FeSi-type osmium monosilicide(001) surface [P2₁3], 4.7 Å film | DFT-PBEsol | specific surface energy 2.74 J/m^2
MoW₂Si₆(100) surface [C2/m], 11.8 Å film | SevenNet-l3i5 (machine-learned potential) | specific surface energy 2.41 J/m^2
AlInSc₂N₄(010) surface [C2/m], 7.9 Å film | PET-OMat-S (machine-learned potential) | specific surface energy 2.00 J/m^2
AlCuCo(110) surface [F4̄3m], 5.9 Å film | MACE-MPA-0 (machine-learned potential) | specific surface energy 1.22 J/m^2